Calculated properties

* cubic RhSi(110)/cubic GaN(110) stack: r²SCAN+rVV10 (remark: this method failed a lab check: work of separation) work of separation 2.71 J/m²
* P63/mmc InSe(0001) on P63/mmc Li3P(0001): r²SCAN+rVV10 work of separation 0.46 J/m², shortest distance across 2.61 Å, interface dipole 1.43 eV
* Au(111)/BaSO4(001): r²SCAN+rVV10 (remark: this method failed a lab check: a work of adhesion's change between two substrates) work of separation 0.42 J/m², work of adhesion (at most twice the metal's surface energy) 0.42 J/m², contact angle 131 degrees
* Pm-3m RuAl(111) on I4/mcm Pt3Ge(101): r²SCAN+rVV10 work of separation 4.36 J/m², shortest distance across 2.47 Å, contact potential -0.75 eV
* monoclinic TiS3(001)/tetragonal MgF2(100) stack: r²SCAN+rVV10 work of separation 0.19 J/m², shortest distance across 3.05 Å, interface dipole 0.00 eV
* pyrite-type CuS2(100)/orthorhombic CaB2O4(001) stack: r²SCAN+rVV10 (remark: this method failed a lab check: work of separation) work of separation 0.33 J/m²
* tetragonal MoSi2(001)/cubic HfO2(111) stack: r²SCAN+rVV10 (remark: this method failed a lab check: work of separation) work of separation 1.60 J/m²
* hcp Tl(10-10)/hexagonal InN(10-10) stack: r²SCAN+rVV10 (remark: this method failed a lab check: work of separation) work of separation 1.27 J/m²
* orthorhombic CaAg(010)/bcc Ta(111) stack: r²SCAN+rVV10 work of separation 2.22 J/m², shortest distance across 2.89 Å, contact potential -1.21 eV
* Sr(001)/Al-ended V2AlC(0001): r²SCAN+rVV10 work of separation 1.37 J/m², work of adhesion (at most twice the metal's surface energy) 0.84 J/m², contact angle 0 degrees, spacing 2.79 Å
* I-42d CdSnP2(101) on F-43m SiC(110): r²SCAN+rVV10 work of separation 1.97 J/m², shortest distance across 1.84 Å, interface dipole 0.16 eV
* L12 Ni3Si(100)/orthorhombic NiGe(001) stack: r²SCAN+rVV10 work of separation 4.03 J/m², shortest distance across 2.31 Å, contact potential 0.42 eV